When Sr2HfTiO6 in Amm2, #38 is calculated with PBEsol, the longest Ti bond length in the first coordination shell is 1.918 Å.

When TiMoTe4 in C2/m, #12 (-1% strain applied along the [010] axis) is calculated with rev-vdW-DF2, the longest Ti bond length in the first coordination shell is 2.782 Å and the average transverse strain is 0.249 %.

We ran PBE on ordered TiSi0.5Ge0.5 in C2/m, #12 (ε_biax = -1.2% in the (001) plane) and found that its longest Ti bond length in the first coordination shell is 3.099 Å and its relative change in the (001) interplanar spacing is 1.057 %.

We ran PBEsol on TiTa2NbC4 in Cm, #8 (ε_biax = -3% in the (010) plane) and found that its longest Ti bond length in the first coordination shell is 2.180 Å and its relative change in the (010) interplanar spacing is 1.906 %.

We ran PBEsol on TiCo2NiSi2 in Pmc2_1, #26 (-1.5% strain applied along the [100] axis) and found that its longest Ti bond length in the first coordination shell is 2.756 Å and its average transverse strain is 0.660 %.

We ran r2SCAN on HfZrTi2O8 in Cm, #8 (-1% strain applied along the [010] axis) and found that its longest Ti bond length in the first coordination shell is 2.038 Å and its average transverse strain is 0.258 %.

When Ti3CrCN3 in Cm (-2% uniaxial strain along [001]) is calculated with r2SCAN, the longest Ti bond length in the first coordination shell is 2.170 Å and the average transverse strain is 0.443 %.

We ran PBE on TiW in Cmmm (+3.6% uniaxial strain along [001]) and found that its longest Ti bond length in the first coordination shell is 2.803 Å and its average transverse strain is -1.026 %.

When Ti2NbMo3 in Cmmm, #65 (ε_biax = -2.4% in the (001) plane) is calculated with PBEsol, the longest Ti bond length in the first coordination shell is 3.137 Å and the relative change in the (001) interplanar spacing is 3.002 %.

We ran r2SCAN on WTi3Si2Ge2 in Pm, #6 (ε_biax = -3.6% in the (001) plane) and found that its longest Ti bond length in the first coordination shell is 2.946 Å and its relative change in the (001) interplanar spacing is 2.647 %.

We ran PBEsol on TiSi in Cmmm, #65 (-2% strain applied along the [001] axis) and found that its longest Ti bond length in the first coordination shell is 2.791 Å and its average transverse strain is 0.809 %.

We ran PBE on ordered Zr0.75Ti0.25S2 in Amm2, #38 and found that its longest Ti bond length in the first coordination shell is 2.864 Å.